Within PBEsol, PtRuTaTi (#47) is found to have a density of 14.31 g/cm³, a mean distance to the nearest neighbour of 2.718 Å, a lattice constant a of 3.681 Å, a lattice constant b of 4.000 Å, a lattice constant c of 4.136 Å and a mean distance from the Pt site to its 14 nearest neighbours of 2.915 Å.

Be$_5$CdS$_3$Te$_3$ (#156) was studied in LDA, where its density equals 4.591 g/cm³, its mean distance to the nearest neighbour equals 2.224 Å, its lattice constant a equals 3.748 Å, its lattice constant c equals 18.92 Å and its mean distance from the Be site to its 4 nearest neighbours equals 2.266 Å.

Within r²SCAN, Hg2Mg4SeSTe4 (C2, No. 5) is found to have a density of 4.964 g/cm³, a mean distance to the nearest neighbour of 2.666 Å, a lattice constant a of 6.340 Å, a lattice constant b of 18.64 Å, a lattice constant c of 6.340 Å and a β of the conventional cell of 90.11 °.

Sb$_2$SrZn$_2$ (#115) was studied in PBE, where its density equals 5.527 g/cm³, its mean distance to the nearest neighbour equals 2.871 Å, its lattice constant a equals 4.099 Å, its lattice constant c equals 8.262 Å and its mean distance from the Zn site to its 5 nearest neighbours equals 2.898 Å.

ordered ZnTe$_{0.25}$Se$_{0.75}$ (#160) was studied in PBEsol, where its density equals 5.481 g/cm³, its mean distance to the nearest neighbour equals 2.458 Å, its lattice constant a equals 4.064 Å, its lattice constant c equals 39.79 Å and its mean distance from the Te site to its 4 nearest neighbours equals 2.574 Å.

Within PBE, SnGe (F-43m) is found to have a density of 5.290 g/cm³, a mean distance to the nearest neighbour of 2.692 Å, a lattice constant a of 6.217 Å and a shortest distance from Sn to another atom of 2.692 Å.

Within PBE, Li4PtPdF12 (R-3m) is found to have a density of 3.595 g/cm³, a mean distance to the nearest neighbour of 1.972 Å, a lattice constant a of 5.520 Å, a lattice constant c of 29.26 Å and a mean distance from the Li site to its 12 nearest neighbours of 2.721 Å.

Within PBEsol, Co$_4$NbTi (#216) (-1.5% biaxial strain in the (110) plane) is found to have a density of 8.908 g/cm³, a mean distance to the nearest neighbour of 2.423 Å, a shortest distance from Co to its first shell of neighbours of 2.285 Å, a longest distance from Co to its first shell of neighbours of 2.369 Å and a strain normal to the (110) plane of 1.131 %.

Within rev-vdW-DF2, B$_4$In$_2$N$_5$P (#156) is found to have a density of 4.575 g/cm³, a mean distance to the nearest neighbour of 1.861 Å, a lattice constant a of 2.737 Å, a lattice constant c of 20.92 Å and a mean distance from the In site to its 3 nearest neighbours of 2.303 Å.

Within PBE, CoMnNi$_6$ (#123) is found to have a density of 8.643 g/cm³, a mean distance to the nearest neighbour of 2.482 Å, a lattice constant a of 5.014 Å, a lattice constant c of 3.561 Å and a mean distance from the Co site to its 12 nearest neighbours of 2.496 Å.

Within PBEsol, CaGa$_2$ (#191) is found to have a density of 4.654 g/cm³ and a mean distance to the nearest neighbour of 2.728 Å.

HfMoS3Te (P3m1) was studied in PBE+D3(BJ), where its density equals 6.780 g/cm³, its mean distance to the nearest neighbour equals 2.532 Å, its lattice constant a equals 3.322 Å, its lattice constant c equals 12.77 Å and its mean distance from the Hf site to its 3 nearest neighbours equals 2.467 Å.

Al$_2$GaN$_5$Sc$_2$ (#166) was studied in PBEsol, where its density equals 4.859 g/cm³, its mean distance to the nearest neighbour equals 2.115 Å, its lattice constant a equals 3.018 Å, its lattice constant c equals 36.87 Å and its mean distance from the Ga site to its 6 nearest neighbours equals 2.135 Å.

Fe$_2$Pt (#155) was studied in PBEsol, where its density equals 13.10 g/cm³, its mean distance to the nearest neighbour equals 2.623 Å, its lattice constant a equals 4.574 Å and its mean distance from the Fe site to its 12 nearest neighbours equals 2.636 Å.

Cs3As (Fm-3m) was studied in r²SCAN, where its density equals 4.540 g/cm³, its mean distance to the nearest neighbour equals 3.832 Å, its lattice constant a equals 8.849 Å and its mean distance from the As site to its 8 nearest neighbours equals 3.832 Å.

Al$_4$Co$_3$Rh (#229) (-2.25% biaxial strain in the (110) plane) was studied in PBE, where its density equals 6.838 g/cm³, its mean distance to the nearest neighbour equals 2.452 Å, its shortest distance from Al to its first shell of neighbours equals 2.452 Å, its longest distance from Al to its first shell of neighbours equals 2.512 Å and its strain normal to the (110) plane equals 1.340 %.